Simulation summary

* wurtzite AlN [P63mc], S on N's site next to a vacancy of Al, charge -1, spin 1/2, about C1 symmetry, nucleus: Al with 4 N at 1.87 to 1.89 Å, 1.89 Å from the atom with the most spin: PBEsol on HSE06 geometries (remark: the isotropic part lacks core polarization) ²⁷Al Fermi contact coupling A_iso -20.0 MHz, ²⁷Al anisotropic hyperfine constant b (A∥ = a + 2b) 1.00 MHz
* α-Al2O3 [No. 167], Zn(Al)-V(O) complex, charge 0, spin 1/2, about C1 symmetry, nucleus: Al with 5 O at 1.83 to 1.95 Å, 3.09 Å from the atom with the most spin: PBEsol on HSE06 geometries (remark: the isotropic part lacks core polarization) ²⁷Al Fermi contact coupling A_iso 142 MHz, ²⁷Al anisotropic hyperfine constant b (A∥ = a + 2b) 12.3 MHz